Compound & Space group & Theory & Lowest optical phonon at the zone centre (negative if imaginary) [cm⁻¹] \\
\hline
HfTa2C3 & Immm & DFT-PBE & 122.8 \\